1. hydroxylated α-cristobalite SiO$_{2}$(101) (single silanols, 4.9 OH/nm²), N atom (in C3H9NSi; bonded to 2 C and Si; accepting an H bond from O) of the adsorbed product of the step O-SiMe2(NMe2)* + H → O-SiMe(NMe2)* + CH4 (earlier: SiMe2(NMe2)2 binds at O-H and loses NMe2 as HNMe2), adsorbed at a surface density of 0.61 × 10¹⁴ per cm²: HSE06 ΔSCF on r2SCAN+rVV10 geometries (remark: its lab check passed, but had no case like this; the product may have lower forms) N 1s core-electron binding energy (CEBE) from the adsorbate-free substrate's vacuum level on a scale anchored to one measured line 404.60 eV
2. bare NiSi(010), in the setting Pnma, whose b is the shortest axis, N atom (bonded to 2 Si and 2 Ni of the surface) of adsorbed atomic N, coverage 0.89 per nm²: PBEsol ΔSCF on r2SCAN+rVV10 geometries (remark: its lab check passed, but had no case like this; the thin slab distorts; the surface is metastable, as it has a lower form) N 1s BE (vs. E$_{F}$, one-point calibration to experiment) 396.88 eV
3. clean Ir(111) surface, N atom (bonded to 2 H, and to 2 Ir of the surface) of intact adsorbed NH2, adsorbed at a surface density of 0.98 × 10¹⁴ per cm²: RPBE ΔSCF on r2SCAN+rVV10 geometries N 1s BE (vs. E$_{F}$, one-point calibration to experiment) 398.49 eV
4. AlN(0001), with NH2 on three in four of the top Al atoms and NH3 on the rest, surface N atom (bonded to 2 H and Al, and to Ga of the adsorbate; accepting 2 H bonds from N, donating 2 H bonds to N; 0.1 Å above the adsorbate-free surface's top heavy atom) beside intact adsorbed GaMe3, coverage 1.00 per nm²: r2SCAN ΔSCF on r2SCAN+rVV10 geometries (remark: its lab check passed, but had no case like this; the slab has an unscreened polarization field; the slab's own field lowers the top's lines by roughly 0.55 eV against the substrate's) N 1s core-electron binding energy (CEBE) from the adsorbate-free substrate's vacuum level on a scale anchored to one measured line 401.70 eV, ΔE$_{B}$(N 1s) relative to the substrate line 1.00 eV, initial-state term of ΔE$_{B}$(N 1s) relative to the substrate line 0.47 eV
5. clean Co(0001) surface, N atom (bonded to H and 2 C, and to Co of the surface) of intact adsorbed pyrrole, adsorbed at a surface density of 1.19 × 10¹⁴ per cm²: PBEsol ΔSCF on r2SCAN+rVV10 geometries (remark: its lab check passed, but had no case like this) N 1s BE (vs. E$_{F}$, one-point calibration to experiment) 400.18 eV
6. TiN(111), with a full layer of O in the places of the next N, surface N atom (bonded to 6 Ti; 2.2 Å below the surface's top heavy atom; one of 12 alike): PBEsol ΔSCF on r2SCAN+rVV10 geometries (remark: its lab check passed, but had no case like this; an idealized termination) N 1s BE (vs. E$_{F}$, one-point calibration to experiment) 397.35 eV, ΔE$_{B}$(N 1s) relative to the substrate line -0.08 eV
7. surface-hydroxylated (0001) α-Al$_{2}$O$_{3}$ (areal density of bridging OH = 15.3 nm⁻²), N atom (in a molecule with no bond to the surface; bonded to 2 H and C; accepting an H bond from O) of intact adsorbed aniline, adsorbed at a surface density of 0.73 × 10¹⁴ per cm²: HSE06 ΔSCF on r2SCAN+rVV10 geometries N 1s core-electron binding energy (CEBE) from the adsorbate-free substrate's vacuum level on a scale anchored to one measured line 404.77 eV
8. NH$_{2}$- and NH-covered beta-phase Si$_{3}$N$_{4}$(0001) (6.0 and 6.0 per nm², respectively), surface N atom (bonded to 3 Si, and to Hf of the adsorbate; 1.2 Å below the adsorbate-free surface's top heavy atom) beside the adsorbed product of the step N-Hf(NH2)(NMe2)2* + NH3 → N-Hf(NH2)2(NMe2)* + HNMe2 (earlier: Hf(NMe2)4 binds at N-H and loses NMe2 as HNMe2, then NH3 replaces the grafted group's NMe2 with NH2, releasing HNMe2), adsorbed at a surface density of 0.67 × 10¹⁴ per cm²: r2SCAN ΔSCF on r2SCAN+rVV10 geometries (remark: its lab check passed, but had no case like this; the product may have lower forms) N 1s core-electron binding energy (CEBE) from the adsorbate-free substrate's vacuum level on a scale anchored to one measured line 400.68 eV, ΔE$_{B}$(N 1s) relative to the substrate line 0.26 eV, initial-state term of ΔE$_{B}$(N 1s) relative to the substrate line 0.22 eV, final-state contribution to the N 1s core-level shift relative to the substrate peak 0.04 eV
9. hydroxyl-covered wurtzite-type ZnO(0001) bearing 5.6 bridge-bonded OH groups per square nanometer, N atom (in C6H18N3Zr; bonded to 2 C and Zr, and to Zn of the surface; one of 2 alike) of the adsorbed product of the step O-H* + Zr(NMe2)4 → O-Zr(NMe2)3* + HNMe2, adsorbed at a surface density of 0.92 × 10¹⁴ per cm²: PBEsol ΔSCF on r2SCAN+rVV10 geometries (remark: its lab check passed, but had no case like this; the slab has an unscreened polarization field; the slab's own field lowers the top's lines by roughly 0.2 eV against the substrate's; the product may have lower forms) N 1s core-electron binding energy (CEBE) from the adsorbate-free substrate's vacuum level on a scale anchored to one measured line 401.11 eV
10. gaseous bis(tert-butylimido)bis(dimethylamido)tungsten (W(NtBu)2(NMe2)2), N atom (bonded to C and W; one of 2 alike), free molecule: PBEsol ΔSCF on r2SCAN+rVV10 geometries (remark: its lab check passed, but lacked some of these elements) N 1s BE (vs. E$_{vac}$, one-point calibration to experiment) 402.28 eV, ΔBE(N 1s) vs. gas-phase NH$_{3}$ (reference N bonded to 3 H) -3.24 eV
11. nitrided SiO$_{2}$/Si(110), N atom (bonded to 3 Si at 1.72 to 1.75 Å; 0.0 Å from the defect's centre; 0.2 Å into the Si from the interface) at an N dangling bond (backed by two Si) (charge 0; spin moment 1 μB; 0.2 Å into the Si from the interface) in a stack: PBEsol ΔSCF on HSE06 geometries (remark: atoms' shifts narrowly missed their lab check; one small model of the interface; the mean of any spin-split line; the defect has rebonded away from its first site) N 1s core-level binding energy referenced to the Si VBM, calibrated against one measured line 397.40 eV
12. clean C54-TiSi$_{2}$(001) slab, N atom (bonded to 2 C and Hf) of intact adsorbed HfCp(NMe2)3, adsorbed at a surface density of 0.64 × 10¹⁴ per cm²: r2SCAN ΔSCF on r2SCAN+rVV10 geometries (remark: its lab check passed, but had no case like this; the thin slab distorts; the surface is metastable, as it has a lower form; partly dissociated, with a bond stretched by over 18%; the hole is probably overscreened in this small cell; a charge-transfer final state, so the main line may lie higher) N 1s BE (vs. E$_{F}$, one-point calibration to experiment) 398.08 eV
13. clean Ru(0001) surface, N atom (bonded to H and 2 C, and to Ru of the surface) of intact adsorbed HNMe2, adsorbed at a surface density of 0.99 × 10¹⁴ per cm²: RPBE ΔSCF on r2SCAN+rVV10 geometries (remark: its lab check passed, but had no case like this) N 1s BE (vs. E$_{F}$, one-point calibration to experiment) 399.91 eV
14. GaN(0001), with H on three in four of the top Ga atoms, surface N atom (bonded to 4 Ga; 0.8 Å below the surface's top heavy atom; N-Ga 1.88 to 1.99 Å; one of 9 alike): HSE06 ΔSCF on r2SCAN+rVV10 geometries (remark: its lab check passed, but had no case like this; the slab has an unscreened polarization field) N 1s BE (vs. E$_{vac}$, one-point calibration to experiment) 402.91 eV
15. hydroxylated m-ZrO$_{2}$($\bar{1}$11) slab with 4.5 bridge-bonded OH per nm² of surface, N atom (in C6H17N2OZr; bonded to 2 C and Zr, and to Zr of the surface) of the adsorbed product of the step O-Zr(NEtMe)3* + H2O → O-Zr(NEtMe)2(OH)* + HNEtMe (earlier: Zr(NEtMe)4 binds at O-H and loses NEtMe as HNEtMe), adsorbed at a surface density of 0.75 × 10¹⁴ per cm²: PBEsol ΔSCF on r2SCAN+rVV10 geometries (remark: its lab check passed, but had no case like this; the product may have lower forms) N 1s core-electron binding energy (CEBE) from the adsorbate-free substrate's vacuum level on a scale anchored to one measured line 402.88 eV
16. gaseous tricarbonyl(nitrosyl)cobalt (Co(CO)3(NO)), N atom (bonded to O and Co), free molecule: r2SCAN ΔSCF on r2SCAN+rVV10 geometries N 1s BE (vs. E$_{vac}$, one-point calibration to experiment) 408.51 eV, ΔBE(N 1s) vs. gas-phase NH$_{3}$ (reference N bonded to 3 H) 2.99 eV, N 1s XPS shift due to initial-state effects, relative to N with 3 bonded H neighbors in NH$_{3}$ vapor 5.53 eV, N 1s final-state shift (screening part only) vs. N bonded to 3 H in NH$_{3}$(g) -2.54 eV